1T-TiS2 monolayer, free-standing, with adjacent upper-face and lower-face S vacancies at minimum separation and one Fe atom / r2SCAN+rVV10 (remark: this method missed its lab check; includes a lasting relaxation of the sheet; the empty opening is metastable) / binding energy (at its deepest site, against the free atom, positive if bound): 4.25 eV / energy relative to the free atom (at the transition state for passing through): -2.70 eV / energy relative to bulk Fe (at its deepest site): 0.63 eV / energy relative to bulk Fe (at the transition state for passing through): 2.18 eV / energy relative to an adatom on the pristine sheet (at its deepest site): 0.01 eV / energy relative to an adatom on the pristine sheet (at the transition state for passing through): 1.56 eV